First-principles data

At the r2SCAN level, an O atom (bonded to 1 In, 1 Ga and 1 Zn; 3.09 Å from the defect) at interstitial H (charge +1; as a hydroxyl; nearest metals Zn at 2.3 Å, Ga at 2.4 Å, Zn at 2.8 Å, In at 3.0 Å and Ga at 3.1 Å) in InGaZnO4 (amorphous) (remark: such values missed their lab check; a learned potential made the glass; the structure isn't a minimum in HSE06; includes a lasting rearrangement of the glass) shows a quadrupole coupling C_Q of ¹⁷O of 5.15 MHz and a field-gradient asymmetry η of 0.16.